a-Ga2O3, O atom (bonded to 4 Ga; 3.14 Å from the defect) at an O vacancy holding one H (charge +1; as H on metal; the missing O was bonded to 3 Ga; nearest metals Ga at 1.9 Å, Ga at 2.2 Å, Ga at 2.3 Å, Ga at 3.3 Å and Ga at 3.7 Å) / LAK on r2SCAN geometries (remark: such values missed their lab check; a learned potential made the glass) / ¹⁷O quadrupole coupling C_Q (eQV_zz/h) 2.19 MHz